Calculated properties

1. ZrNb2As (Cmcm): r²SCAN states at the Fermi level per eV per atom of its element (Zr 4d) 0.42, states at the Fermi level per eV per atom of its element (Nb 4d) 0.58, states at the Fermi level per eV per atom of its element (As 4s) 0.007, states at the Fermi level per eV per atom of its element (As 4p) 0.044
2. Ag7ZnGa2Sn2 (Cmmm): r²SCAN resistivity times mean free path along worst axis 12.5 ×10⁻¹⁶ Ω m²
3. YPdB<sub>4</sub> (I4/mmm): r²SCAN electrons per atom (filled shells, Y 4d) 1.8, band centre from the Fermi level (filled shells, Y 4d) -3.83 eV, electrons per atom (filled shells, Pd 4d) 8.9, band centre from the Fermi level (filled shells, Pd 4d) -4.38 eV, electrons per atom (filled shells, B 2p) 2.5, band centre from the Fermi level (filled shells, B 2p) -4.99 eV
4. Cs2NaAlSb2 (Ibam): r2SCAN+rVV10 distance to the next valence band 0.03 eV